Compound & System & Theory & Remark & Result \\
\hline
clean Ge(111)-(2×2) with adatoms & neutral Sb atom on Ge's site, in-plane supercell area 1.66 nm² & r2SCAN+rVV10 & this method missed its lab check & E$_{seg}$ from the 6th atomic layer to the adatom site, negative = favorable -1.09 eV; ΔE$_{seg}$(6→1, adatom-capped site), negative = favourable -0.93 eV; ΔE$_{seg}$ from atomic layer 6 to a threefold site of atomic layer 1 (top layer = 1), negative if favourable -1.16 eV; segregation energy from the sixth atomic layer to the third atomic layer, negative if favourable -0.32 eV \\
clean Ge(111)-(2×2) with adatoms & neutral Ga atom on Ge's site, in-plane supercell area 1.66 nm² & r2SCAN+rVV10 & this method missed its lab check; may include the trapping of the dopant's carrier & E$_{seg}$ from the 6th atomic layer to the adatom site, negative = favorable -0.15 eV; ΔE$_{seg}$(6→1, adatom-capped site), negative = favourable -0.02 eV; ΔE$_{seg}$ from atomic layer 6 to a threefold site of atomic layer 1 (top layer = 1), negative if favourable -0.04 eV; ΔE$_{seg}$ from layer 6 to layer 2, negative when the atom prefers layer 2 0.04 eV; segregation energy from the sixth atomic layer to the third atomic layer, negative if favourable -0.16 eV \\